With DFT (PBEsol), we obtain for Rb3K3Pd3SiC5 (P31m, #157) (two dopants in close proximity) an interaction energy of the pair (negative for attraction) of -0.588 eV.